Simulation summary

Formula & Symmetry & Method & Real relative permittivity (n² − k²) at 633 nm & Absorptive part ε2 of the complex permittivity for 633 nm light \\
\hline
AlInHf₂ & P4/mmm & r²SCAN & 3.8 & 17 \\
VTa₂ & Cmcm & r²SCAN & 7.0 & 36 \\
Nb6MoRh & Pm-3 & r²SCAN & -9.9 & 37 \\
AlNiCoZr & F-43m & r²SCAN & 11 & 32 \\
Al₂PdZr & P4/mmm & r²SCAN & 0.55 & 16 \\
Zn₃Ni₄Ti & Pmma & r²SCAN & 2.7 & 24 \\
Sn₂Mg₅ & Cmcm & r²SCAN & -0.09 & 40 \\
Bi₃In₃Sr₂ & Pmmm & r²SCAN+rVV10 & -17 & 21 \\
BiZnIr & I4/mmm & r²SCAN & -4.7 & 28 \\
PdNbHf & P4/nmm & r²SCAN & -0.26 & 21 \\
La2Cu4ZnGe3 & P-4m2 & r²SCAN & -0.65 & 14 \\
GaPt₃Ti & C2/c & r²SCAN & 5.0 & 28 \\
SnGa₇ & Fm-3m & r²SCAN & -57 & 22 \\
AlPdTi₂ & P4/mmm & r²SCAN & -2.0 & 16 \\
ZnCo₂MnN & P4/mmm & r²SCAN & 1.3 & 16 \\
Sn₃In₄MgBa₂ & P-4m2 & r²SCAN & -2.9 & 23 \\
Au₄Pd₃Y & Immm & r²SCAN & 1.6 & 18 \\
Zn₅AgBa₆ & Cmmm & r²SCAN & -1.2 & 9.7 \\
W2Pd3Pt4 & C2/m & r²SCAN & 13 & 35 \\
Au₃Pd₄Zr₂ & C2/m & r²SCAN & 9.5 & 21 \\
Cu₂Sr₂SbAs & P-6m2 & r²SCAN & 25 & 13 \\
YCa₅S₆ & C2/m & r²SCAN & 2.8 & 0.27 \\
ZrRhAu2 & P4/nmm & r²SCAN & 9.2 & 18 \\
Sc₁₀C₃Sb₄ & I4/mmm & r²SCAN & 4.0 & 6.8 \\
In₂Ni₄YLa & Pmm2 & r²SCAN & -2.0 & 17 \\
Pt3CuAl & Cmcm & r²SCAN & -8.2 & 17 \\
Au2Sn & I4/mmm & r²SCAN & -14 & 22 \\
Au₆Mg₅Sc & Immm & r²SCAN & -21 & 14 \\
Be₁₃Er & Fm-3c & r²SCAN & 4.0 & 17 \\
Nb6ZnIn & Cmmm & r²SCAN & -0.32 & 32 \\
PtPd₂Rh & P6₃/mmc & r²SCAN & -22 & 22 \\
YAuGa4 & Cmcm & r²SCAN & -7.8 & 29 \\